Computed values

HSE06//r2SCAN+rVV10 run on HF-loaded (7.6 per nm²) GaN(0001) with 75 % F coverage relative to top-layer Ga, removal of one surface atom as NH3(g), 1.05 nm^2 surface supercell (remark: not checked against measurements; a rebuilt layer, which a real surface needn't reach; an upper bound; the polar slab has an unscreened field) finished: lowest removal energy found among the sites, with any ligands supplied by the surface = 1.81 eV
r2SCAN+rVV10 run on 4H-SiC(000-1), with one H on each top C atom, after adsorbing 6.1 O per nm², removal of one surface atom as CO2(g), 0.98 nm² cell (remark: not checked against measurements; a rebuilt layer, which a real surface needn't reach; an upper bound; on the hexagonally stacked one of this polytype's two terraces; this coverage is unstable against its neighbours, or a lower structure was missed) finished: lowest removal energy found among the sites, with any ligands supplied by the surface = -0.20 eV
HSE06//r2SCAN+rVV10 run on Ge(110), with one H on each top Ge atom, after adsorbing 2.9 HCl per nm², removal of one surface atom as GeHCl2(g), 1.36 nm² cell (remark: not checked against measurements; a rebuilt layer, which a real surface needn't reach; an upper bound) finished: lowest removal energy found among the sites, with any ligands supplied by the surface = 2.45 eV
r2SCAN+rVV10 run on initially bare InP(110), after adsorbing 4.1 I per nm², removal of one surface atom as InI3(g), 1.47 nm² cell (remark: not checked against measurements; a rebuilt layer, which a real surface needn't reach; an upper bound) finished: lowest removal energy found among the sites, with any ligands supplied by the surface = 3.83 eV